DFT results

trigonal Ga₂SeS (#156) was studied in PBE+D3(BJ), where its hole conductivity effective mass (directional harmonic mean) equals 0.294 m0.
Within r2SCAN, monoclinic Sc₂YLuO₆ (#6) is found to have a hole conductivity effective mass (directional harmonic mean) of 0.956 m0.